Simulation summary

Crystal & Symmetry & Functional & Alloy formation enthalpy from the Fm-3m parent compounds Li₂Te and Na₂Te [meV per atom] \\
\hline
cubic LiNaTe & F-43m, No. 216 & r²SCAN & 45.73 \\